We ran DFT (r2SCAN) on KNaCaPb (F-43m) and found that its magnetic moment per atom is 0.00 μB per atom. When monoclinic HgBi₂Na₄O₈ (P2/m) is calculated with DFT (r2SCAN), the magnetic moment per atom is 0.00 μB per atom. We ran r²SCAN+rVV10 on Rb2Eu2OTe2 (I4/mmm) (remark: the magnetic order is undecided) and found that its magnetic moment per atom is 2.00 μB per atom. When LaSb (P4/mmm) is calculated with r²SCAN+rVV10, the magnetic moment per atom is 0.00 μB per atom.